Computed values

[DFT-r2SCAN] AuC2SV4 in P-6m2: average DOS within approximately ±0.2 eV of the Fermi level = 0.670 states/eV per atom
[DFT-PBEsol] Mg3Zr2 in R-3m, +1% biaxial strain in the (0001) plane: average DOS within approximately ±0.2 eV of the Fermi level = 0.765 states/eV per atom, energy difference ΔE with respect to the unstrained lattice = 1.392 meV atom⁻¹, mean in-plane normal stress in the tension-positive convention = 1.106 GPa
[PBEsol+SOC] TaZnGaMg in I-4m2, on the lattice of TaZnGaAl: average DOS within approximately ±0.2 eV of the Fermi level = 0.725 states/eV per atom, mean Fermi velocity ⟨v_F⟩ = 3.466 10⁵ m/s
[DFT-PBEsol] Nb-Pd compound Nb2Pd3 in Immm: average DOS within approximately ±0.2 eV of the Fermi level = 0.705 states/eV per atom
[MS-PBEl] Ta4Ru3 in P6/mmm: average DOS within approximately ±0.2 eV of the Fermi level = 1.421 states/eV per atom
[MS2] ZrTa2C3 (zirconium tantalum carbide) in Immm: average DOS within approximately ±0.2 eV of the Fermi level = 0.285 states/eV per atom
[DFT-PBEsol] Zn-Al compound Zn8Al in I4/mmm: average DOS within approximately ±0.2 eV of the Fermi level = 0.286 states/eV per atom
[DFT-r2SCAN] V-Co compound V2Co in I4/mcm, at the lattice parameters of Ta2Co: average DOS within approximately ±0.2 eV of the Fermi level = 1.490 states/eV per atom
[DFT-PBEsol] Ni3In in Pm-3m, +2% uniaxial strain along [110]: average DOS within approximately ±0.2 eV of the Fermi level = 1.046 states/eV per atom, mean Fermi velocity ⟨v_F⟩ = 2.284 10⁵ m/s, spin polarization near the Fermi level = -46.35 %, maximum spin magnetic moment on a single atom = 0.260 μ_B, energy difference ΔE with respect to the unstrained lattice = 2.883 meV atom⁻¹, axial stress under uniaxial loading (tensile positive) = 3.487 GPa
[DFT-HSE06] TiIrRhPt in Pmmm, +3% uniaxial strain along [100], other dimensions held: average DOS within approximately ±0.2 eV of the Fermi level = 0.317 states/eV per atom, mean Fermi velocity ⟨v_F⟩ = 6.818 10⁵ m/s, energy difference ΔE with respect to the unstrained lattice = 18.29 meV atom⁻¹, axial stress under uniaxial loading (tensile positive) = 13.29 GPa
[WC] MgIn3 in I4/mmm, on the lattice of TiIn3: average DOS within approximately ±0.2 eV of the Fermi level = 0.369 states/eV per atom, mean Fermi velocity ⟨v_F⟩ = 13.52 10⁵ m/s
[LAK] W-Rh compound WRh in P4/mmm: average DOS within approximately ±0.2 eV of the Fermi level = 0.458 states/eV per atom, mean Fermi velocity ⟨v_F⟩ = 7.440 10⁵ m/s